Computed values

Q: What does r2SCAN give for NaZn2GaTe4 [I-42m]?
A: The compression modulus is 39 GPa.